| compound | space group | case | method | remark | energy of substitution [eV] |
|---|---|---|---|---|---|
| ScIrRh$_{6}$ | #225 | substitutional Zr impurity at the Sc site, 1 out of 4 | r2SCAN | - | 0.08 |
| AgBiF4 | I41md | Sn substituting for Bi, 1 in 4 | AM05 | doubtful: it includes the strain energy of another functional's geometry | 0.53 |
| SrIrGe$_{2}$ | #15 | substitutional Ca impurity at the Sr site, 1 out of 8 | PBEsol | - | 0.06 |
| SrCa5O6 | C2/m | Bi substituting for Ca (site 1 of 3), 1 in 15 | LDA | doubtful: it includes the strain energy of another functional's geometry | 6.31 |
| Ru$_{6}$GeSi$_{5}$ | #47 | substitutional Ag impurity at the Ru site (14-fold site), 1 out of 12 | r2SCAN | - | 3.73 |
| WMoSe$_{2}$Te$_{2}$ | #25 | substitutional I impurity at the Te site (next to 3 W), 1 out of 8 | rVV10 | - | 0.63 |
| zinc telluride (ZnTe) | #181 | substitutional Pb impurity at the Zn site, 1 out of 12 | optB88-vdW | doubtful: it includes the strain energy of another functional's geometry | 0.64 |
| bismuth tetroxide (BiO$_{2}$) | #15 | substitutional Zr impurity at the Bi site (6-fold site), 1 out of 12 | r2SCAN | - | -6.34 |
| In$_{3}$AlPAs$_{3}$ | #6 | substitutional Cd impurity at the Al site, 1 out of 4 | HSE06 | doubtful: it includes the strain energy of another functional's geometry | 1.58 |
| In$_{5}$AlP$_{5}$Sb | #156 | substitutional Si impurity at the P site (site 2 of 5), 1 out of 15 | MACE-MPA-0+D3(BJ) (machine-learned potential) | - | 1.25 |
| IrNiSi4 | R-3m | Sb substituting for Si (4-fold site), 1 in 16 | LDA | doubtful: it includes the strain energy of another functional's geometry | 1.93 |
| CaMg$_{2}$Pd$_{9}$ | #123 | substitutional Zn impurity at the Mg site, 1 out of 4 | PBEsol | - | 0.66 |
| Hf$_{2}$Zr$_{2}$NbN$_{5}$ | #107 | substitutional C impurity at the N site (next to 4 Hf and 2 Zr), 1 out of 25 | PET-OMAD-S (machine-learned potential) | - | 1.59 |
| V7Rh | Im-3m | Ir substituting for Rh, 1 in 4 | HSE06 | doubtful: it includes the strain energy of another functional's geometry | -0.80 |
| WSTe | - | substitutional In impurity at the W site (6-fold site) in a sheet, 1 out of 12 | r2SCAN+D3(BJ) | - | 2.94 |
| HfZr3Ta2N6 | Cm | O substituting for N (next to 2 Hf, 2 Ta and 2 Zr), 1 in 18 | r2SCAN+rVV10 | doubtful: it includes the strain energy of another functional's geometry | -1.25 |
| InGa$_{2}$TeSe$_{2}$ | #156 | substitutional P impurity at the Te site (site 2 of 2), 1 out of 8 | r2SCAN | doubtful: it includes the strain energy of another functional's geometry | 1.05 |
| purple plague (AuAl2) | Fm-3m | Cd substituting for Au, 1 in 8 | SOGGA11 | - | 2.40 |
| BaSr$_{2}$RhO$_{5}$ | #71 | substitutional Bi impurity at the Rh site, 1 out of 4 | r2SCAN | - | 0.34 |
| Mg$_{2}$Ir$_{5}$B$_{2}$Ge | #127 | substitutional Ga impurity at the B site, 1 out of 8 | PET-OMat-S (machine-learned potential) | - | 2.10 |
| ordered AlP$_{0.5}$Sb$_{0.5}$ | #26 | substitutional Pb impurity at the Al site (site 2 of 2), 1 out of 16 | WC | doubtful: it includes the strain energy of another functional's geometry | 1.55 |
| Hf2ZrTaS8 | Cm | Se substituting for S (site 6 of 8), 1 in 16 | optB88-vdW | doubtful: it includes the strain energy of another functional's geometry | 0.66 |
| Ba2ScBiO6 | Fm-3m | Sb substituting for Bi, 1 in 4 | HSE06 | - | -2.81 |
| ScInGaN3 | P-3m1 | Pb substituting for Sc, 1 in 8 | PBEsol | - | 7.07 |